DFT results

Calculations on the reaction RuBr3⁺(g) → RuBr2(g) + Br⁺(g) with ωB97M-V//ωB97X-D3(BJ) (remark: not checked against measurements; a ground state's spin is unsure) yield a dissociation energy at 0 K of 4.18 eV.

With rev-vdW-DF2//r²SCAN+rVV10, we obtain for dimethylbis(methylcyclopentadienyl)hafnium adsorbed on a full inhibitor layer of acetic acid (bound by AcOH + OH* → C2H3O2* + H2O; 3.4 per nm²) on a-SiO2 with an OH site density of 4.1 sites/nm² (1.45 nm² of surface per supercell) (remark: not checked against measurements; one patch of a glass that a learned potential made; the slab has a lower form) an adsorption energy of the intact molecule, negative when bound of -0.79 eV.